{"compound": "Y2PtZn", "space_group": "P4/mmm", "method": "PBEsol", "electronic DOS in a window of about ±0.4 eV centered on the Fermi energy [states/eV per atom]": 0.613}